Calculated properties

Pt_4 on Ru(0001)-(2×2)-O (0.25 ML, hcp sites), minimum-energy configuration found, non-reacted with the surface by r2SCAN+rVV10 (remark: this method missed its lab check; a larger cell may hold a lower, longer shape; rests on an intact structure that is metastable against reacting with the surface; the program warned about an electronic state; the slab's magnetism may be an artefact) → detachment energy of one atom to an isolated adatom 0.51 eV
amorphous HfO2 with 6.7 OH per nm², reaction HfCl4 → HfCl3* + Cl* at a full inhibitor layer of ethanethiol (bound by EtSH + OH* → C2H5S* + H2O; 3.3 per nm²), 1.19 nm² cell by r2SCAN+rVV10 (remark: not checked against measurements; one patch of a glass that a learned potential made; the top may be a constrained point on the way into the layer) → transition-state energy relative to the separated reactants -0.33 eV, inhibitor-induced shift in transition-state energy (inhibited minus uninhibited surface, each at its best site) 1.95 eV
gaseous NiO, name: nickel monoxide by ωB97M-V//ωB97X-D3(BJ) → Ni 3d AO contribution to the ionized MO (vertical ionization) 57 %, Ni 4s AO contribution to the ionized MO (vertical ionization) 30 %, O 2p AO contribution to the ionized MO (vertical ionization) 11 %, root-mean-square radius of the orbital emptied on vertical ionisation 1.1 Å
tetragonal P42/nmc ZrO2 with Er substituting 6.25% of the cation sites and charge-compensating vacancies on 1.56% of the O sites, epitaxially strained to the (001) plane of the polar phase at -2% biaxial strain, in its own lowest-energy orientation, single Zr30Er2O63 SQS by GGA-PBEsol (remark: the same calculation in r2SCAN+rVV10 missed its lab check) → tr(ε^S)/3 (static, relative) 37.0, static κ normal to the film at fixed strain, in-plane fourfold axis 46.2, lowest principal static dielectric constant at constant strain 22.3, intermediate principal value of the clamped static dielectric tensor 41.5, largest eigenvalue of the static dielectric tensor at fixed strain 47.3
the gas-phase dissociative electron attachment e⁻ + AlCl(NMe2)2 → Al(NMe2)2 + Cl⁻ by r2SCAN-D4//ωB97X-D3(BJ) (remark: not checked against measurements) → thermodynamic threshold energy at 0 K 1.56 eV
gaseous RuOF2⁻, anion of: difluorooxoruthenium by ωB97M-V//ωB97X-D3(BJ) → lowest-energy spin multiplicity 2
gaseous V(vinyl)Cl3, name: trichloro(vinyl)vanadium by ωB97X-D3(BJ) → lowest Hirshfeld spin population among the chlorine atoms 0.01, maximum Hirshfeld spin population on a single Cl atom 0.03
Al (space group Fm-3m), Ga on Al's site at the 1/2⟨110⟩ edge dislocation, Burgers vector 1/2⟨110⟩, line along ⟨112⟩, glide plane (111), one defect per 9.8 Å of line by GGA-PBEsol → bulk value of the shortest Ga bond length 2.85 Å, Lowdin charge of Ga, bulk -0.24 e
Zr(CH3NCH2)(N(CH3)2) adsorbed on Si-terminated ZrSi2(021) (axes c < a < b) by optB88-vdW//rev-vdW-DF2 (remark: the same calculation in rev-vdW-DF2 missed its lab check) → formation energy referenced to solid Zr and gas-phase CH4, NH3 and H2 1.10 eV
aqueous species Ga(C2H5O7P2)(OH)(H2O)2⁻, trigonal bipyramidal, singlet, ligand bound by 2 phosphoryl O, protonated at alcohol O and phosphoryl O; ligand, in any protonation state: 1-hydroxyethane-1,1-diphosphonate by B3LYP-D4/C-PCM with no outer waters → maximum harmonic vibrational wavenumber 3810 1/cm
diamond cubic Si (space group Fd-3m), C on Si's site next to interstitial N, charge -1, Cs symmetry, local vibrational mode: the highest of 5, an asymmetric Si-N-Si stretch by r²SCAN → harm. freq. 1263 1/cm, harmonic frequency calculated in the 64-atom host supercell with one k-point 1279 1/cm, localised-mode wavenumber in the harmonic approximation for ¹⁵N rather than ¹⁴N on the defect's N site 1228 1/cm
tantalum carbide (TaC) (space group Fm-3m), Zn replacing C (ZnC) by RPBE on r2SCAN geometries (remark: not checked against measurements) → solution energy of Zn relative to bulk Zn and diamond 4.21 eV
gas-phase reaction [Y(tBu)3]2 → 2 Y(tBu)3 by PBE0-D3(BJ) (remark: not checked against measurements) → dissociation enthalpy at 298 K 181.2 kJ/mol, ΔS_rxn at 298 K and 1 bar 248 J/(mol K)
hafnium disilicide (HfSi2) (space group Cmcm), Si excess of 0.2 at.% by PBEsol + transition-state theory with r2SCAN vibrations (remark: the same calculation in r2SCAN missed its lab check on diffusion in compounds; a lower path may exist) → activation energy for net-transport (not tracer) diffusion of Hf along the b axis at 300 °C 6.49 eV, log10 D_Hf (cm²/s) at 100 °C, ∥ b, net transport, not tracer -87.2, log10 D_Hf (cm²/s) at 300 °C, ∥ b, net transport, not tracer -56.6, log10 D_Hf (cm²/s) at 400 °C, ∥ b, net transport, not tracer -48.1
amorphous oxide with a metal composition of In:Ga:Zn = 4:1:1, O atom (neighbours Ga at 1.85 Å (which has 3 O), Zn at 2.04 Å (4 O), Ga at 2.09 Å (5 O), In at 2.21 Å (5 O); 2.8 Å from the defect) at an O vacancy (charge +1; the missing O was bonded to 1 In, 1 Ga and 2 Zn; nearest metals Ga at 1.7 Å, Zn at 2.3 Å, In at 2.4 Å, Zn at 2.5 Å and Zn at 3.3 Å) by HSE06 on r2SCAN geometries (remark: not checked against measurements; a learned potential made the glass; it may ionize in a larger cell; this form is never the stable one in HSE06) → oxygen-17 isotropic hyperfine coupling (HFC) -46.7 MHz, smallest-magnitude principal component of the oxygen-17 hyperfine interaction -37.4 MHz, principal ¹⁷O HFCC (middle in magnitude) -37.7 MHz, largest-magnitude principal component of the oxygen-17 hyperfine interaction -65.2 MHz
intermediate minimum on the potential energy surface for the gas-phase ligand exchange MoO2I2 + AlH3 → MoH(O)2I + AlH2I, singlet spin state, old bonds retained alongside the new by ωB97X-D3(BJ) → r(Al–I) for the bond made in the reaction 2.58 Å, Al-I Mayer bond order (bond formed by the reaction) 0.68